Simulation summary

BaAl2P2 (space group P21/c) by r2SCAN shifted to the HSE06 gap → refractive index at long wavelengths 3.08, electronic permittivity 9.46, refractive index at 589 nm 3.78, birefringence at long wavelengths 0.135, birefringence at 589 nm 0.362, onset of direct absorption at 1 per μm 1.74 eV
Na6U2Mo4O21 (space group P-1) by r2SCAN shifted to the HSE06 gap → refractive index at long wavelengths 1.93, electronic permittivity 3.73, refractive index at 589 nm 1.98, birefringence at long wavelengths 0.055, birefringence at 589 nm 0.070, Abbe number 26
Na2Fe(AsO4)(CO3) (space group P2_1/m) by r2SCAN+U shifted to the HSE06 gap → refractive index at long wavelengths 1.68, electronic permittivity 2.82, refractive index at 589 nm 1.72, birefringence at long wavelengths 0.104, birefringence at 589 nm 0.117, Abbe number 25
Rb2LiAmBr6 (space group Fm-3m) by r2SCAN+rVV10 shifted to the HSE06 gap → refractive index at long wavelengths 1.75, electronic permittivity 3.07, refractive index at 589 nm 1.81, onset of direct absorption at 1 per μm 2.53 eV, theoretical onset above band gap 0.09 eV, onset of direct absorption at 10 per μm 2.70 eV